First-principles data

## tetragonal W2Si3C5 (space group I-4m2)
LDA results
volume per atom: 11.3 Å³ per atom

## rhombohedral Cd2SSe (space group R3m), (0001)-plane biaxial strain: +1.5%
PBE results
computed direct gap E_g,dir: 0.734 eV

## monoclinic MoCrO5S (space group Pm), (001)-plane biaxial strain: -1.5%
LDA results
remark: doubtful: it relaxed to a cell whose proportions differ from the given one's by over 8%
volume per atom: 15.1 Å³ per atom

## MoAsF (space group R3m), +2.25% uniaxial strain along [1-100], other dimensions held
rVV10 results
remark: doubtful
electron band mass: 1.16 mₑ

## trigonal HfSn3S2Se6 (space group P3m1), biaxially strained by +1.6% in the (0001) plane, cell otherwise fixed
PBE+D3(BJ) results
average nearest-neighbor distance: 2.686 Å
smallest first-neighbour distance of tin: 2.636 Å
distance from tin to the furthest atom in its first coordination sphere: 2.730 Å

## rhombohedral CsBiF4 (space group R-3m)
CHGNet 0.3.0 (machine-learned potential) results
volume per atom: 20.2 Å³ per atom

## trigonal Cd2BeSeTe2 (space group P3m1)
r2SCAN+rVV10 results
harmonic mean of the directional hole effective masses: 0.277 mₑ

## Sn3Ge5S4Se4, sheet, ε_biax = +2% in plane
HSE06 results
computed direct gap E_g,dir: 1.427 eV

## hexagonal NbMoPt6 (space group P-6m2)
r2SCAN results
volume per atom: 15.5 Å³ per atom

## orthorhombic CoNiF4 (space group Cmmm)
SevenNet-0 (machine-learned potential) results
softest optical mode frequency at q = 0 (negative if unstable): 60.89 cm^-1

## tetragonal Ge2SnTiO6 (space group P4mm)
PBE0 results
computed direct gap E_g,dir: 4.363 eV

## trigonal TiSiC2 (space group P3m1), P3m1 ordering, 25% unlike pairs
MACE-MPA-0 (machine-learned potential) results
ΔE_f: -0.14 eV/atom

## rhombohedral InGaPSb (space group R3m), strained +6.75% in shear between [0001] and [1-100]
PW91 results
near-Fermi-level density of states (DOS, window half-width ≈ 0.2 eV): 0.162 states/eV per atom
average Fermi velocity: 3.596 10⁵ m/s

## Zn2SSe (space group R-3m)
LDA results
near-Fermi-level density of states (DOS, window half-width ≈ 0.2 eV): 0.283 states/eV per atom
average Fermi velocity: 4.012 10⁵ m/s

## trigonal Ca3SiS (space group P3m1)
PET-OMat-S (machine-learned potential) results
softest optical mode frequency at q = 0 (negative if unstable): 66.80 cm^-1

## orthorhombic Ga2S2Se (space group Imm2), (100)-plane biaxial strain: -1.2%
PBE results
distance from gallium to the furthest atom in its first coordination sphere: 2.371 Å
out-of-plane strain ε_⊥ for the (100) orientation: 0.257 %

## orthorhombic HfNb2Si6 (space group C222)
PBEsol results
ΔE_f: -0.64 eV/atom

## orthorhombic RbKAl2F8 (space group Cmmm)
PBE results
computed VBM–CBM gap: 7.20 eV

## paraguanajuatite (Bi2Se3)
optB88-vdW results
softest optical mode frequency at q = 0 (negative if unstable): 40.58 cm^-1

## trigonal CdMgTe2 (space group P3m1)
rSCAN results
computed direct gap E_g,dir: 1.705 eV

## ZrSSe, sheet, on the lattice of SnSSe
r2SCAN results
EA: 5.26 eV

## triclinic CuH4CoO4 (space group P-1)
LDA results
maximum spin magnetic moment on a single atom: 2.603 μB

## orthorhombic CsRbIn2BrCl5 (space group Imm2)
r2SCAN results
remark: doubtful: it includes the strain energy of another functional's geometry
ΔE_f: -1.65 eV/atom

## tetragonal SnGeSi6 (space group P-42m), under uniaxial strain of +2.25% in the [110] direction
PBE results
remark: doubtful: the gap is so narrow that the bands may be crossed or inverted
computed direct gap E_g,dir: 0.132 eV